DFT results

1. SrPt3Al2 in P6/mmm, r2SCAN structure: DFT-PBEsol (ρ₀λ)_a, constant mean free path 35.4 ×10⁻¹⁶ Ω m², product of bulk resistivity and electron mean free path for current along c, with constant mean free path 7.52 ×10⁻¹⁶ Ω m², constant-mean-free-path ρλ (harmonic mean over the three principal axes) 15.8 ×10⁻¹⁶ Ω m²
2. elementary step HF* → F* + H* on the Si-terminated (011) facet of IrSi (indexed in the cell with b < a < c): rev-vdW-DF2 (remark: not checked against measurements) reaction energy relative to isolated adsorbed species, without coadsorbate interactions -1.66 eV
3. hydrogen-passivated germanium (111) surface, reaction SiCl4(g) + H* → SiCl3* + HCl(g) (exchange with a surface group; the two bonds swap partners) at a surface Ge atom, 1.25 nm² cell: RPBE//r²SCAN+rVV10 (remark: not checked against measurements) activation barrier from the adsorbed state 2.61 eV, transition-state energy relative to the separated reactants 2.77 eV, backward barrier from the adsorbed products 1.93 eV, maximum uphill energy along the full pathway through desorption, from any state to any later one 2.77 eV
4. clean tungsten (110) versus OH-terminated amorphous SiO2 (4.1 OH/nm²), initial uptake of HfCl4 after the inhibitor thiophene (100 Pa; a layer with a one-molecule gap in each cell wherever it stays), precursor at 10 Pa: transition-state theory on r²SCAN+rVV10 (no better than guessing on published processes) (remark: this method missed its lab check on sticking probabilities; first steps on ideal surfaces, not a film's selectivity; one patch of a glass that a learned potential made; the slab has a lower form; this approach missed its lab check on selectivity; uptake on W(110) may be too high) decadic logarithm of the uptake rate ratio r(W(110))/r(SiO2) at 150 °C 0.0, decadic logarithm of the uptake rate ratio r(W(110))/r(SiO2) at 250 °C 0.0, decadic logarithm of the uptake rate ratio r(W(110))/r(SiO2) at 350 °C 0.0